Calculated properties

gaseous SiH(NH2)3 (name: triaminosilane) was studied in ωB97M-V without VV10//ωB97X-D3(BJ), where its μ equals 1.04 D. Within PBE0-D3(BJ), gaseous [Sb(OMe)3]2 is found to have an electric dipole moment of 0.02 D, an E_HOMO of -7.21 eV, a calculated HOMO–LUMO gap of 6.41 eV, a zero-point vibrational energy of 661.3 kJ/mol, a S° at T = 298 K of 674 J/(mol K) and a harmonic frequency of the mode with the highest IR intensity of 489 cm^-1.